crystal & system & method & remark & result \\
\hline
cleavage of HI* to H* + I* on Mo(110) with a preadsorbed O adlayer of areal density 10.7 nm⁻² & slab cell with a surface area of 1.12 nm² & r2SCAN+rVV10//rev-vdW-DF2 & the same calculation in rev-vdW-DF2 missed its lab check on clean surfaces' barriers; the layer has a lower arrangement that the search missed; the saddle is mainly another motion than the bond's breaking & forward activation barrier from the adsorbed reactant 0.29 eV \\
atomic hydrogen on Ru(10-10) & hydrogen coverage of 1.4 nm⁻², most stable position & rev-vdW-DF2 & - & height of the hydrogen atom over the uppermost atoms of the pristine surface 0.93 Å; shortest H–Ru distance 1.86 Å; Bader net atomic charge Q(H) -0.23 e \\
aqueous cleavage of the Si-O bond of Si(OPO(OH)2)(OSiH3)2-OSiH3 (a cluster model of SiO2) by water & 3 additional explicit water molecules, pure water, associative mechanism & r2SCAN-D4/SMD//B3LYP-D4 & this method missed its lab check; in ωB97M-V/SMD it lies below a neighboring minimum, so is no barrier from that side & Gibbs energy ΔG of transition state 3 (hydrogen transfer step) with respect to infinitely separated reactants at 25 °C 24.6 kJ/mol \\
OSG (SiCOH) with one methyl group per Si atom (modeled as Si$_{22}$C$_{22}$O$_{33}$H$_{66}$) & one Ne atom, at rest in the lowest-energy site of one cell, centered 2.48 Å from the nearest atom of the pristine glass, shortest contact Ne–H 2.69 Å & r2SCAN+rVV10 & the glass is a bond-switching model & net atomic charge on Ne (Bader) -0.02 e; maximum displacement d$_{max}$ of any glass atom 1.74 Å; ΔE$_{strain}$ of the amorphous host 0.00 eV \\
W(110) (clean surface) & reaction AlMe2(OiPr) → AlMe(OiPr)* + Me* (AlMe2(OiPr) = isopropoxodimethylaluminium) at a full inhibitor layer of bis(dimethylamino)dimethylsilane (bound by SiMe2(NMe2)2 → SiC4H12N* + C2H6N*; 1.3 per nm²), 1.48 nm² periodic slab, gas held at 10 Pa & transition-state theory on rev-vdW-DF2//r2SCAN+rVV10 & not checked against measurements; from a constrained structure, not a true saddle; the inhibitors move aside, over an unknown barrier; the top may be a constrained point on the way into the layer; with estimated vibrations & base-10 logarithm of the unimolecular rate constant from the adsorbed state in s⁻¹ at 250 °C -4.1 \\
attack of aqueous HF$_2$⁻, accompanied by NH$_4$⁺, that breaks the Ge–Ge bond of the Ge cluster model GeH$_2$(GeH$_3$)-GeH$_3$ & 1 M pre-complexed etchant, +3 explicit H2O, direct reaction, no adduct formed & ωB97M-V/C-PCM//B3LYP-D4 & this method missed its lab check; in ωB97M-V/SMD it lies below a neighboring minimum, so is no barrier from that side & Gibbs energy ΔG of transition state 3 (hydrogen transfer step) with respect to infinitely separated reactants at 25 °C 158.9 kJ/mol \\
P-doped silica glass (PSG, atomic P/Si = 1/8, Si$_{32}$P$_4$O$_{74}$ supercell) & reaction P-O + HF → P-F + H-O of one molecule with one P-O bond, one bond selected for low E$_{TS}$, r = 1.58 Å, CN(attacked P) = 4 O, CN(leaving O) = 2 P, θ(P–O–P) = 132° & r2SCAN on r2SCAN+rVV10 geometries & the same calculation in r2SCAN+rVV10 missed its lab check on reaction energies; the glass is a bond-switching model & energy change on reaction, starting from the free gas and the gas-free glass (negative when favoured) -0.28 eV \\
a shorted capacitor of polar (Pca21) Hf0.5Zr0.5O2 (001) between CoSi2(110) electrodes & 8 cation planes thick, ordered alloy, fluorite-type CoSi2 strained to fit the film, abrupt single-domain model, polarization counted from cubic fluorite & r2SCAN+rVV10 & not checked against measurements & P$_z$(mid-film structure) − P$_z$(cubic fluorite) at zero field 60.1 μC/cm²; electric displacement field at the center of the film 60.4 μC/cm²; mid-film strain along the film normal, referenced to bulk with identical in-plane lattice constants -0.6 %; bulk ⟨Δz⟩ (mean out-of-plane polar cation–anion offset) 0.29 Å \\